crystal & space group & system & functional & remark & result \\
\hline
Sc3SiN & P4/mbm & (100) surface, 12.1 Å film & HSE06 & doubtful: it includes the strain energy of another functional's geometry & surface energy σ 1.38 J/m2 \\
YScN$_2$ & P$\bar{3}$m1 & - & HISS & - & calculated max. energy gap near E$_F$ 1.438 eV; calculated gap between the highest occupied and lowest unoccupied levels 1.438 eV \\
BaGaO$_{8}$P$_{2}$ & C2/m & - & HSE06 & doubtful: the average over energy may be far from the value at the Fermi level itself, and can even change the other way & density of states N(E) averaged over approximately E$_F$ ± 0.4 eV 0.428 states/eV per atom \\
Sc$_9$ZrIn$_2$ & P4/mmm & Y atom occupying a Sc lattice site (site 1 of 4), 1 in every 18 substituted & SevenNet-l3i5 (machine-learned potential) & - & ΔE$_{sub}$ 0.29 eV \\